{"formula": "a free-standing (110) film of 5 cation layers cut from monoclinic (P21/c) ZrO2", "case": "bare", "xc": "r²SCAN+rVV10", "remark": "not checked against measurements; the k-mesh can miss a band edge", "IE (higher-E_vac face) [eV]": 5.65, "ionization energy (IE) on the side with the lower vacuum energy [eV]": 5.62, "electron affinity E_ea of the termination with the higher vacuum energy [eV]": 1.85, "depth of the conduction band minimum below the lower of the two surface vacuum levels [eV]": 1.82, "calculated band gap (counting any surface states) [eV]": 3.80}
{"formula": "substrate-free HfO2 film with a thickness of 8 cation layers, cut parallel to the (101) plane of the polar Pca21 crystal", "case": "polarized along c, with OH⁻ and H⁺ bound to the positive and negative surfaces respectively, each at a coverage of 1 per 36 Å²", "xc": "HSE06 on r²SCAN+rVV10 geometries", "remark": "not checked against measurements; sensitive to the arrangement of H; the k-mesh can miss a band edge", "ionization energy at the positive polar face [eV]": 7.00, "VBM depth below the vacuum level of the negative polar face [eV]": 6.72, "electron affinity χ of the positively poled surface [eV]": 1.72, "EA (negative polar face) [eV]": 1.43, "calculated band gap (counting any surface states) [eV]": 5.29}
{"formula": "a free-standing (111) film of 4 cation layers cut from monoclinic (P21/c) Hf0.5Zr0.5O2", "case": "Hf and Zr in alternate planes, bare", "xc": "HSE06 on r²SCAN+rVV10 geometries", "remark": "this method missed its lab check; the k-mesh can miss a band edge", "ionisation potential from the bulk valence band maximum averaged over the two faces [eV]": 7.99}
{"formula": "isolated TiO2(100) slab of 9 cation layers cleaved from bulk anatase (I41/amd)", "case": "unpassivated", "xc": "r²SCAN+rVV10", "remark": "not checked against measurements; the k-mesh can miss a band edge", "average ionization potential of the two surfaces [eV]": 7.37, "electron affinity E_vac − E_C (avg. of both sides) [eV]": 4.76, "calculated band gap (counting any surface states) [eV]": 2.60}
{"formula": "a free-standing (100) film of 6 cation layers cut from polar orthorhombic (Pca21) HfO2", "case": "polar axis c, 1×2 cell, bare, doped with 2 La for Hf and 1 O vacancy per 51 Å² cell, dopants in the middle layers", "xc": "r²SCAN+rVV10", "remark": "not checked against measurements; the doped film is only metastable; the k-mesh can miss a band edge", "IE (higher-E_vac face) [eV]": 7.67, "ionization energy (IE) on the side with the lower vacuum energy [eV]": 6.87, "electron affinity E_ea of the termination with the higher vacuum energy [eV]": 4.30, "depth of the conduction band minimum below the lower of the two surface vacuum levels [eV]": 3.50, "calculated band gap (counting any surface states) [eV]": 3.36}
{"formula": "freestanding Ga2O3 membrane with (001) faces and 6 cation layers, taken from the β polymorph (C2/m)", "case": "pristine surface, indexed using lattice parameters 12.2, 3.0 and 5.8 Å", "xc": "r²SCAN+rVV10", "remark": "not checked against measurements; the k-mesh can miss a band edge", "average ionization potential of the two surfaces [eV]": 8.35, "electron affinity E_vac − E_C (avg. of both sides) [eV]": 6.46, "calculated band gap (counting any surface states) [eV]": 1.89}
{"formula": "freestanding (110)-oriented film of rocksalt GaN (Fm-3m, 12 cation layers thick)", "case": "unpassivated", "xc": "one-shot HSE06 on r²SCAN+rVV10 orbitals and geometries", "remark": "this method missed its lab check; it may have no barrier to the lower form; only metastable; the k-mesh can miss a band edge", "ionisation potential from the bulk valence band maximum averaged over the two faces [eV]": 6.15}
{"formula": "free-standing fluorite (Fm-3m) CeO2(100) slab with 6 cation layers", "case": "29 Å² surface cell, 4 H2O added to each of the top and bottom faces", "xc": "one-shot HSE06 on r²SCAN+rVV10 orbitals and geometries", "remark": "this method missed its lab check; some molecules are loosely bound and turn easily; sensitive to the arrangement of H; the k-mesh can miss a band edge", "ionisation potential from the bulk valence band maximum averaged over the two faces [eV]": 7.86}